Computed values

* metal-insulator-metal stack (amorphous HfO2, TaN(001) electrodes), Ta atom (bonded to 6 N at 2.12 to 2.41 Å; 2.0 Å into the electrode from the electrode's outer plane) in a stack: PBEsol ΔSCF on r²SCAN geometries (remark: atoms' shifts narrowly missed their lab check; one small model of the interface) E_B^F(Ta 4f, solid) − E_B^V(Ta 4f, TaF5 gas) -11.60 eV, relative Ta 4f binding energy (mean line inside the electrode set to zero) -0.27 eV, initial-state Ta 4f CLS (vs. electrode interior average) -0.36 eV, final-state (screening) contribution to the Ta 4f binding-energy shift, referenced to the electrode-interior average 0.09 eV
* gaseous Ta(NMe2)2⁺, singlet, cation of: bis(dimethylamido)tantalum: PBE0-D3(BJ)//ωB97X-D3(BJ) (remark: a ground state's spin is unsure) E(triplet) − E(singlet) -0.03 eV
* amorphous In-Ga-Zn-O (In:Ga:Zn = 5:1:3), O atom (bonded to 4 In; 3.26 Å from the defect) at an O vacancy holding one H (charge +1; as H on metal; the missing O was bonded to 2 In, 1 Ga and 1 Zn; nearest metals Ga at 2.0 Å, In at 2.3 Å, In at 2.5 Å, Zn at 2.5 Å and In at 3.4 Å): r2SCAN meta-GGA (remark: such values missed their lab check; a learned potential made the glass; the sign means little, as η is near 1) ¹⁷O quadrupolar coupling constant C_Q -1.74 MHz, EFG asymmetry parameter η 0.95
* gas-phase reaction Si(CH3)3(N(CH3)2) + Si(OH)(OSiH3)3 → Si(CH3)3(OSi(OSiH3)3) + HN(CH3)2, second reactant: a molecular model of a lone silanol; surface modeled: silica: PBE0-D3(BJ)//ωB97X-D3(BJ) (remark: not checked against measurements) enthalpy of the singlet transition state relative to the separated reactants at 298 K 17.5 kJ mol⁻¹
* Si-terminated tetragonal MoSi2(112) with one Mo atom 3.1 Å below the surface replaced by S, off-site relaxation of S: rev-vdW-DF2 vertical offset of S above the highest atoms of the clean substrate -2.28 Å, S displacement from the ideal lattice site 0.96 Å, S–Si nearest-neighbour distance 2.24 Å, S–Mo nearest-neighbour distance 2.53 Å, QTAIM charge of S -1.23 e, maximal displacement magnitude among host atoms 0.41 Å
* Cd on B's site in free-standing monolayer h-BN: r²SCAN+rVV10 (remark: the electrons may not be bound; the conduction band edge is a weakly bound state; such values missed their lab check) transition level ε(2-/-) measured down from the CBM -0.67 eV
* pyridine adsorbed on Si0.5Ge0.5(100)-(2×1), with one H on each dimer atom, adsorbed as the whole molecule, 0.82 per square nanometre: HSE06-D3//r²SCAN+rVV10 (remark: not checked against measurements; one random arrangement of the alloy) adsorption energy, negative when adsorption is favourable -0.37 eV
* the gas-phase dissociation In(CH2tBu)Cl2 → InCl2 + CH2tBu: PBE0-D3(BJ)//ωB97X-D3(BJ) (remark: not checked against measurements) ΔE_diss(0 K) 2.54 eV
* reaction 2 Ir(acac)(CO)2(g) + 11 AlH3(N(CH3)3)(g) → Ir2Al9(s) + 2 AlH2(acac)(g) + 11 N(CH3)3(g) + 4 CO(g) + 29/2 H2(g), acac: acetylacetonate: r²SCAN+rVV10//rev-vdW-DF2 (remark: this method missed its lab check, putting depositions too far uphill) electronic contribution to the reaction energy -5.38 eV, reaction free energy ΔG(T = 200 °C, p_i = 1 bar for each gas) -17.16 eV, reaction free energy ΔG(T = 300 °C, p_i = 1 bar for each gas) -19.42 eV, reaction free energy ΔG(T = 400 °C, p_i = 1 bar for each gas) -21.69 eV
* C in Fd-3m, Lomer edge dislocation, Burgers vector 1/2⟨110⟩, line along ⟨110⟩, glide plane (001), core structure: 5/7 ring, dipole array with cores 12 Å apart: r2SCAN meta-GGA (remark: the same calculation in HSE06 missed its lab check; the crystal between the cell's cores is strongly sheared) E_HOMO − E_VBM(bulk), with bulk E_g = 4.38 eV 0.05 eV, lowest unoccupied level relative to the bulk VBM (bulk band gap 4.38 eV) 3.50 eV
* α-cristobalite SiO2(101) slab terminated by 4.9 single Si–OH groups per nm² of surface, etch step (*O)2SiF2 + PF3(g) → (*O)SiF3 + *OPF2 (PF3 breaking the Si-O back bond; once the site has reacted with 1 HF), 1.63 nm² surface cell: transition-state theory on HSE06-D3(BJ)//r²SCAN+rVV10 with a ωB97M-V cluster correction (remark: r2SCAN+rVV10 missed its lab check on barriers) log10 of the forward rate per vacant site (s⁻¹) from the gas at a reactant partial pressure of 1 Torr and 25 °C -29.1, log10 of the forward rate per vacant site (s⁻¹) from the gas at a reactant partial pressure of 1 Torr and 250 °C -16.6, log10 of the forward rate per vacant site (s⁻¹) from the gas at a reactant partial pressure of 1 Torr and 600 °C -9.7, log10(k/s⁻¹) for barrier crossing from the adsorbed state at 25 °C -22.6, log10(k/s⁻¹) for barrier crossing from the adsorbed state at 250 °C -8.5, log10(k/s⁻¹) for barrier crossing from the adsorbed state at 600 °C -1.0
* gaseous BMe2(NEt2), name: (diethylamino)dimethylborane: ωB97M-V//ωB97X-D3(BJ) positive-ion energy change on relaxing from the neutral's geometry -0.42 eV